{"formula": "C24H22N2O4", "sg": "P-1", "case": "at 1.5 GPa", "xc": "DD-r2SCANH", "computed smallest direct gap [eV]": 3.396}